Computed values

monoclinic La1 Li2 Lu1 Te4 in P2/m, monoclinic was studied in HSE06, where its calculated minimum direct energy gap equals 1.704 eV.